| compound | symmetry | theory | remark | energy relative to the I-42d phase [meV/atom] |
|---|---|---|---|---|
| AgInTe2 | R3m | revTPSS | doubtful: it includes the strain energy of another functional's geometry | 53.48 |
| CdI2-type SiS2 | - | rev-vdW-DF2 | - | 56.42 |
| SiSe2 | I4/mcm | rev-vdW-DF2 | - | 37.04 |
| silver aluminum sulfide (AgAlS2) | R3m, No. 160 | MS2 | doubtful: it includes the strain energy of another functional's geometry | 59.49 |
| CuInTe2 | Pmn21 | LDA | doubtful: it includes the strain energy of another functional's geometry | 47.74 |
| ordered HgS0.5Se0.5 | P-4m2, No. 115 | PET-OMat-S (machine-learned potential) | - | 2.33 |
| GeS2 | P63/mmc, No. 194 | optB88-vdW | doubtful: it includes the strain energy of another functional's geometry | 411.3 |
| AgGaSe2 | P-4m2 | LAK | doubtful: it includes the strain energy of another functional's geometry | 36.17 |
| CuInSe2 | P-4m2 | N12 | - | 3.18 |